Computed values

ScFe4Be8 (I4/mmm) by r2SCAN => maximum local moment m_max 1.98 μB, volume magnetization μ0M 0.00 T, magnitude of the spin polarisation of the Fermi-level density of states 0.0 %, energy change from FM to the most stable non-FM ordering -35 meV per magnetic atom
AlTi3CN3 (Pm-3m) by r2SCAN => bulk modulus B 280 GPa
LiFe(AsO4)(OH) (P-1) by r2SCAN+rVV10 => enthalpy of formation -1.65 eV/atom
URu2Si2 (I4/mmm) by PBEsol with Hubbard-I f levels => theoretical Eg in the Hubbard-I limit (zero or 4f-level-limited) 0.0 eV
GdZnI5 (C2/c) by r2SCAN => calculated density 4.51 g/cm3, energy above the convex hull of competing phases 57 meV/atom, atomization energy per atom 2.86 eV/atom
NaC2N3 (Pnma) by r2SCAN+rVV10 => calculated density 1.81 g/cm3, energy above the convex hull of competing phases 154 meV/atom, atomization energy per atom 5.27 eV/atom
Cu2GaSe2Br (I-4m2) by HSE06 => theoretical direct gap Eg^dir 1.21 eV
double perovskite Pb2MgTeO6 (Fm-3m) by the Bethe-Salpeter equation (on r2SCAN's bands) => BSE binding energy of the lowest singlet exciton 0.261 eV